Computed values

| formula | case | functional | remark | segregation energy from a substitutional site in bulk Al (negative if bound) (most stable site) [eV] |
|---|---|---|---|---|
| magnesium solute at the Σ11[1-10](332) symmetrical tilt grain boundary in face-centered cubic aluminum | A = 1.12 nm² per solute | DFT-r2SCAN | this method missed its lab check | -0.25 |